DFT results

Formula  System  Method  Remark  Result
Re at the bcc Mo Σ11 (332)[1-10] symmetric tilt boundary  one solute atom per 0.93 nm²  r²SCAN  only its sign was checked against measurements  ΔW_sep per solute atom (Rice-Wang), as-cleaved solute site, negative for embrittlement 0.74 eV; work of separation with solute minus that without, per area (solute not moved to another surface site after cleavage) 0.13 J/m^2
solute C at the Σ9 (111)/(-1-15) asymmetric grain boundary ([1-10] tilt axis) in fcc copper  one solute atom per 1.00 nm²  r²SCAN  only its sign was checked against measurements  Rice-Wang change in work of separation per solute atom, solute at its most stable site on either fracture surface (negative if embrittling) -0.37 eV; ΔW_sep per unit area with the solute on its preferred fracture surface, at the most stable site -0.06 J/m^2